According to PET-MAD-S 1.6 (machine-learned potential), InTiGa<sub>2</sub> (P4/mmm) has an elastic constant C<sub>44</sub> of 26.23 GPa, a Voigt-Reuss-Hill Poisson ratio ν<sub>VRH</sub> of 0.344, an aggregate compressional wave velocity V<sub>P</sub> of 4.117 km s⁻¹, a S-wave velocity of the polycrystalline material of 2.007 km s⁻¹ and a Θ<sub>D</sub> (elastic) of 259.2 K.
According to LDA, CaAl<sub>2</sub>La (Fm-3m) has an elastic constant C<sub>44</sub> of 56.13 GPa, a Voigt-Reuss-Hill Poisson ratio ν<sub>VRH</sub> of 0.230, an aggregate compressional wave velocity V<sub>P</sub> of 4.938 km s⁻¹, a S-wave velocity of the polycrystalline material of 2.925 km s⁻¹ and a Θ<sub>D</sub> (elastic) of 330.7 K.
According to SevenNet-l3i5 (machine-learned potential), MgLu<sub>3</sub>Y<sub>2</sub> (P4/mmm) has an elastic constant C<sub>44</sub> of 20.55 GPa, a Voigt-Reuss-Hill Poisson ratio ν<sub>VRH</sub> of 0.350, an aggregate compressional wave velocity V<sub>P</sub> of 3.141 km s⁻¹, a S-wave velocity of the polycrystalline material of 1.507 km s⁻¹ and a Θ<sub>D</sub> (elastic) of 163.4 K.
At the PET-MAD-S 1.6 (machine-learned potential) level, BaAgCuSi (R3m) shows an elastic constant C<sub>44</sub> of 17.98 GPa, a Voigt-Reuss-Hill Poisson ratio ν<sub>VRH</sub> of 0.300, an aggregate compressional wave velocity V<sub>P</sub> of 3.783 km s⁻¹, a S-wave velocity of the polycrystalline material of 2.021 km s⁻¹ and a Θ<sub>D</sub> (elastic) of 235.3 K.
According to r2SCAN, VIrGe (F-43m) has an elastic constant C<sub>44</sub> of 95.07 GPa, a Voigt-Reuss-Hill Poisson ratio ν<sub>VRH</sub> of 0.337, an aggregate compressional wave velocity V<sub>P</sub> of 5.345 km s⁻¹, a S-wave velocity of the polycrystalline material of 2.650 km s⁻¹ and a Θ<sub>D</sub> (elastic) of 349.4 K.
According to PBEsol, V<sub>5</sub>MoSi<sub>2</sub> (P-4m2) has an elastic constant C<sub>44</sub> of 94.64 GPa, a Voigt-Reuss-Hill Poisson ratio ν<sub>VRH</sub> of 0.301, an aggregate compressional wave velocity V<sub>P</sub> of 7.341 km s⁻¹, a S-wave velocity of the polycrystalline material of 3.918 km s⁻¹ and a Θ<sub>D</sub> (elastic) of 556.2 K.
According to HSE06, TiVRu2Si4 (P4/mmm) has an elastic constant C<sub>44</sub> of 1.17 GPa, a Voigt-Reuss-Hill Poisson ratio ν<sub>VRH</sub> of 0.450, an aggregate compressional wave velocity V<sub>P</sub> of 6.093 km s⁻¹, a S-wave velocity of the polycrystalline material of 1.843 km s⁻¹ and a Θ<sub>D</sub> (elastic) of 267.2 K.
At the PET-OMat-S (machine-learned potential) level, Ti<sub>3</sub>Zn (P6<sub>3</sub>/mmc) shows an elastic constant C<sub>44</sub> of 50.38 GPa, a Voigt-Reuss-Hill Poisson ratio ν<sub>VRH</sub> of 0.302, an aggregate compressional wave velocity V<sub>P</sub> of 5.589 km s⁻¹, a S-wave velocity of the polycrystalline material of 2.976 km s⁻¹ and a Θ<sub>D</sub> (elastic) of 390.1 K.
According to SevenNet-0 (machine-learned potential), KNaSnF6 (P312) has an elastic constant C<sub>44</sub> of 10.99 GPa, a Voigt-Reuss-Hill Poisson ratio ν<sub>VRH</sub> of 0.296, an aggregate compressional wave velocity V<sub>P</sub> of 3.440 km s⁻¹, a S-wave velocity of the polycrystalline material of 1.851 km s⁻¹ and a Θ<sub>D</sub> (elastic) of 233.8 K.
According to r2SCAN, MgLuCu<sub>2</sub> (Fm-3m) has an elastic constant C<sub>44</sub> of 32.12 GPa, a Voigt-Reuss-Hill Poisson ratio ν<sub>VRH</sub> of 0.339, an aggregate compressional wave velocity V<sub>P</sub> of 3.926 km s⁻¹, a S-wave velocity of the polycrystalline material of 1.938 km s⁻¹ and a Θ<sub>D</sub> (elastic) of 250.9 K.
According to PET-MAD-S 1.6 (machine-learned potential), Ba<sub>3</sub>SSe<sub>2</sub> (P-3m1) has an elastic constant C<sub>44</sub> of 31.11 GPa, a Voigt-Reuss-Hill Poisson ratio ν<sub>VRH</sub> of 0.247, an aggregate compressional wave velocity V<sub>P</sub> of 3.979 km s⁻¹, a S-wave velocity of the polycrystalline material of 2.306 km s⁻¹ and a Θ<sub>D</sub> (elastic) of 232.2 K.
At the PET-OMat-S (machine-learned potential) level, BaAu<sub>5</sub>Zn (I-4m2) shows an elastic constant C<sub>44</sub> of 19.49 GPa and a Voigt-Reuss-Hill Poisson ratio ν<sub>VRH</sub> of 0.408.
At the MACE-MPA-0 (machine-learned potential) level, AgCuZnSnTe<sub>4</sub> (I-4) shows an elastic constant C<sub>44</sub> of 19.91 GPa, a Voigt-Reuss-Hill Poisson ratio ν<sub>VRH</sub> of 0.344, an aggregate compressional wave velocity V<sub>P</sub> of 3.196 km s⁻¹, a S-wave velocity of the polycrystalline material of 1.558 km s⁻¹ and a Θ<sub>D</sub> (elastic) of 165.2 K.
According to PET-OMAD-S (machine-learned potential), Ta<sub>2</sub>WSi<sub>2</sub> (P4/mbm) has an elastic constant C<sub>44</sub> of 136.7 GPa, a Voigt-Reuss-Hill Poisson ratio ν<sub>VRH</sub> of 0.280, an aggregate compressional wave velocity V<sub>P</sub> of 5.302 km s⁻¹, a S-wave velocity of the polycrystalline material of 2.931 km s⁻¹ and a Θ<sub>D</sub> (elastic) of 394.3 K.
At the PET-OMAD-S (machine-learned potential) level, Sc<sub>2</sub>YN<sub>3</sub> (P-3m1) shows an elastic constant C<sub>44</sub> of 148.0 GPa, a Voigt-Reuss-Hill Poisson ratio ν<sub>VRH</sub> of 0.190, an aggregate compressional wave velocity V<sub>P</sub> of 8.719 km s⁻¹, a S-wave velocity of the polycrystalline material of 5.395 km s⁻¹ and a Θ<sub>D</sub> (elastic) of 770.1 K.
At the PBEsol level, SrNi<sub>2</sub>F<sub>6</sub> (P-31m) shows an elastic constant C<sub>44</sub> of 38.67 GPa, a largest single-site spin moment (m<sub>max</sub>) of 1.675 μB, a Voigt-Reuss-Hill Poisson ratio ν<sub>VRH</sub> of 0.344, an aggregate compressional wave velocity V<sub>P</sub> of 5.140 km s⁻¹, a S-wave velocity of the polycrystalline material of 2.508 km s⁻¹ and a Θ<sub>D</sub> (elastic) of 350.9 K.